| compound | symmetry | system | method | remark | result |
|---|---|---|---|---|---|
| amorphous HfO2 on amorphous InGaZn4O7 | - | Zn atom (bonded to 2 O at 1.95 to 1.97 Å and 1 Ga at 2.40 Å; 1.6 Å from the defect's centre; 0.6 Å into the amorphous InGaZn4O7 from the interface) at an O vacancy (charge 0; 2.0 Å into the amorphous InGaZn4O7 from the interface) in a stack | r²SCAN ΔSCF on HSE06 geometries | atoms' shifts narrowly missed their lab check; one small model of the interface; includes a wider rearrangement of the stack; atoms move off their sites | core-level Zn 2p binding-energy shift (relative to the same atom without the defect) 0.27 eV |
| amorphous In-Zn oxide (In:Zn = 1:2) | - | In atom (with a share of the trapped electrons; neighbours O at 2.13, 2.14 and 2.16 Å; nearest metal Zn at 2.72 Å; 1.57 Å from the defect) at an O vacancy with one H 2.5 Å away (charge -1; as H on metal; the missing O was bonded to 1 In and 3 Zn; the metals nearest to the vacant site are In at 1.6 Å, Zn at 1.8 Å, Zn at 1.8 Å, Zn at 2.1 Å and In at 3.4 Å) | DFT-r2SCAN | not checked against measurements; a learned potential made the glass; it may ionize in a larger cell; metals trap two of the electrons, and in HSE06 such forms are almost never as stable as charge +1; without the cell's charged background, about 0.2 eV higher per unit of positive charge; with the core hole its sign may differ | initial-state In 1s binding-energy shift (relative to its element's mean in the defect-free film) 0.42 eV; initial-state In 1s binding-energy shift (relative to the same atom without the defect) 0.03 eV |
| solid Fe(C5H4I)(C5H5) (C5H4I has SMILES Ic1cc[cH-]c1) | - | molecular crystal, space group Pc, 4 formula units per primitive cell | r²SCAN-D4//rev-vdW-DF2 | the same calculation in rev-vdW-DF2 missed its lab check on differences between like compounds; melting and decomposition are ignored; this method overstates metal-organics' vapor pressures, on average over tenfold | log10 of the vapor pressure in Pa (25 °C) 1.8; log10 of the vapor pressure in Pa (75 °C) 3.7; log10 of the vapor pressure in Pa (125 °C) 5.2; sublimation temperature at a vapor pressure of 1 Torr 305 K |
| grain boundary diffusion of Al along the Σ5 (310)[001] symmetric tilt grain boundary in fcc Ir | - | - | RPBE | the same calculation in r2SCAN missed its lab check | energy of the substitutional Al above the most stable state of Al there 0.00 eV; energy of the pair of substitutional Al and a vacancy on Ir sites above the most stable state of Al there 1.26 eV; energy of the Al interstitial or interstitialcy above the most stable state of Al there 0.66 eV |
| diffusion of the interstitial N along the coincidence interface of tetragonal MoSi2(110) with β-Si3N4(0001) | - | 3:1 surface unit cells, twist angle 29.9°, in-plane strain in Si3N4 of 3.1% and 2.8% | RPBE | the same calculation in r2SCAN missed its lab check; an idealized interface | migration barrier (along [-111]) 2.07 eV; migration barrier (in the plane, perpendicular to [-111]) 2.07 eV; migration barrier in the easiest direction minus the bulk's 1.21 eV; migration barrier in the easiest direction minus the bulk's, plus the segregation energy -2.69 eV |
| MgZn7Se8 | F-43m | Ni-for-Mg substitution, ordered compound, μ_i set to the pure elements | r²SCAN with HSE06 band edges | not checked against measurements | formation energy with Fermi level in mid gap 2.57 eV; most stable charge with Fermi level in mid gap 0.00 e |
| AbC/BcA-stacked SnSSe over ZrS2 (Se, Sn and S planes from the bottom up) | - | anion positions in capital letters, lowest plane first, strained to remove the lattice mismatch | rev-vdW-DF2 | not checked against measurements; sensitive to the choice of valence shells | energy relative to AbC AbC stacking 17.26 meV per unit cell; interlayer spacing between the facing atomic planes 3.086 Å |
| hydroxylated monoclinic HfO2(-111), with 2.3 terminal OH and 2.3 bridging OH per nm² | - | band of the bend of OH bonded to two Hf (the higher in wavenumber of 2 such; one mode per cell) at the reacting site before the step O-H* + AlEt3 → O-AlEt2* + C2H6, 1.3 nm² cell | DFT-PBEsol | not checked against measurements | infrared intensity (per cell, field normal to the surface) 0.0 km/mol |
| one C atom on free-standing graphene with a Stone-Wales defect | - | - | rev-vdW-DF2 on r²SCAN+rVV10 geometries | r2SCAN+rVV10 missed the one such barrier measured; bonds of the sheet break open; only between two bound sites, not for getting free; leaving the opening costs more; changing places with one of the sheet's atoms may be far easier; partly strain, at r2SCAN+rVV10's lattice constant | barrier to pass through the sheet from its deepest site 2.89 eV |
| dissociation of adsorbed HCOOH to adsorbed COOH and H on Mo(321) with 1.8 preadsorbed acetylacetonate ligands per nm² | - | 1.67 nm² cell, acac: acetylacetonate | RPBE//rev-vdW-DF2 | not checked against measurements; the layer has a lower arrangement that the search missed | reaction energy (each species adsorbed separately) -0.23 eV |
| wurtzite GaN | P63mc | Fe on Ga's site next to Zn on Ga's site, charge 0, spin 2, about C1 symmetry, nucleus: N with 1 Fe at 1.95 Å and 3 Ga at 1.95 to 1.97 Å, 1.95 Å from the atom with the most spin | r²SCAN on HSE06 geometries | - | quadrupole coupling eQVzz/h of ¹⁴N -0.79 MHz; net spin on the atom (in its Voronoi cell) 0.179 electrons |
| gas-phase dissociative ionization e⁻ + Nb(NtBu)Br → NbBr + NtBu⁺ (rearranged) + 2 e⁻ | - | - | CCSD(T)//ωB97X-D3(BJ) | not checked against measurements; some of this molecule's thresholds have a large triples correction | thermochemical threshold energy at 0 K 11.92 eV |